Simulation summary

compound	symmetry	case	theory	remark	result
an isolated pair of neutral P and Cu atoms	-	lowest electronic state found, positive if the Cu end is positive	scalar-relativistic r2SCAN	-	dipole moment at a separation of 1.8 Å 2.49 D; dipole moment at a separation of 2 Å 2.64 D
one Ag atom adsorbed on Si(111) with each topmost Si atom capped by a single H	-	unreacted on the surface	GGA-PBEsol	the same calculation in r2SCAN+rVV10 missed its lab check	binding energy relative to the free atom (positive = bound) 0.93 eV
one N atom on free-standing pristine graphene	-	-	r2SCAN+rVV10	r2SCAN+rVV10 missed the one such barrier measured; bonds of the sheet break open; the atom probably desorbs more easily than it passes	energy barrier from its landing spot through the sheet to the opposite side 4.47 eV
beta-trisilicon tetranitride	-	C_Si–C_Si complex, charge -1, spin 1/2, about C1 symmetry, nucleus: Si with 4 N at 1.72 to 1.76 Å, 2.77 Å from the atom with the most spin	HSE	this charge is never the stable one; the isotropic part lacks core polarization	Fermi-contact hyperfine coupling a for silicon-29 -53.8 MHz; anisotropic ²⁹Si hyperfine constant b (A∥ = a + 2b) -3.30 MHz
amorphous SiO₂ with 4.1 OH groups/nm²	-	surface O atom (bonded to Si, and to Si of the adsorbate; 0.4 Å below the adsorbate-free surface's top heavy atom) beside the adsorbed product of the step O-H* + SiMe3(NEt2) → O-SiMe2(NEt2)* + CH4, coverage 0.69 × 10¹⁴ cm⁻²	r2SCAN ΔSCF on r2SCAN+rVV10 geometries	its lab check passed, but had no case like this; one small patch, and a learned potential made the glass; the surface is metastable, as it has a lower form; the product may have lower forms	binding energy E_b of the oxygen 1s level with respect to the vacuum level of the surface without adsorbates (calibrated to one measured line) 537.72 eV; O 1s chemical shift referenced to the substrate's own O 1s line -0.48 eV; initial-state contribution to the substrate-referenced oxygen 1s binding-energy shift -0.44 eV; core-hole screening contribution to the O 1s BE shift relative to the substrate signal -0.04 eV
moly disilicide (MoSi₂)	I4/mmm	titanium impurity atoms dissolved, chemical potentials bounded by the elemental phases or spontaneous vacancy formation, competing compounds not considered	PBEsol on r2SCAN geometries	the same calculation in r2SCAN missed its lab check; may not be converged with the cell's size; this route is in doubt	Mo-rich equilibrium activation enthalpy of diffusion via V_Mo, with its most stable site as the zero of energy 9.89 eV; equilibrium activation energy Q for diffusion via Mo vacancies in the Si-rich limit, measured from its lowest-energy site 8.03 eV
rutile TiO2 with 2 Al for Ti and 1 O vacancy in 16 formula units	-	lowest arrangement found, (110) film at 0% biaxial strain, space group Fmm2, the ideal rutile cell's axes a ≤ b, single domain at 0 K and fixed strain	LDA	the same calculation in r2SCAN+rVV10 missed its lab check; functionals disagree on whether it's polar; for one orientation of the dopants; the cell is polar, so this may be a frozen ferroelectric's response; undoped rutile TiO2 comes out much too soft	mean static relative permittivity 199; static dielectric constant ε_s normal to the film plane 102; static dielectric constant along a 81.3; static permittivity ε_b 81.3; static dielectric constant along c 434
CH on S's site in free-standing monolayer 1T-HfS2	-	-	r2SCAN+rVV10	such values missed their lab check	(+2/+1) CTL above the VBM -0.85 eV; (+2/+1) CTL below the CBM 2.47 eV; (+2/+1) charge transition level relative to the vacuum level -7.55 eV; (+1/-1) CTL above the VBM 0.42 eV; (+1/-1) CTL below the CBM 1.20 eV; (+1/-1) charge transition level relative to the vacuum level -6.28 eV